When Al2O3-HfO2 glass (42.9 mol% Al2O3, balance HfO2) is calculated with r2SCAN meta-GGA (remark: a learned potential made the glass), the ε(0) is 12.9.
We ran r2SCAN meta-GGA on As50Ge17Se33 glass (remark: a learned potential made the glass) and found that its ε(0) is 14.2.
When HfO2-SiO2-Al2O3-TiO2 glass (24 mol% SiO2, 5.2 mol% TiO2 and 4.2 mol% Al2O3, balance HfO2) is calculated with r2SCAN meta-GGA (remark: a learned potential made the glass), the ε(0) is 13.9.
When amorphous Si49B37Al14 oxynitride with 48% N is calculated with r2SCAN meta-GGA (remark: a learned potential made the glass), the ε(0) is 6.14.
We ran r2SCAN meta-GGA on Zr0.88Al0.06Y0.06O1.94 glass (remark: a learned potential made the glass) and found that its ε(0) is 24.9.
When Si0.57H0.43 glass (ρ = 1.748 g/cm³) is calculated with r2SCAN meta-GGA (remark: a learned potential made the glass), the ε(0) is 8.57.
We ran r2SCAN meta-GGA on Ge6Sb6Si23Te65 glass (remark: a learned potential made the glass) and found that its ε(0) is 14.5.
When Sn0.78Hf0.14Zn0.08O1.92 glass is calculated with r2SCAN meta-GGA (remark: a learned potential made the glass), the ε(0) is 15.0.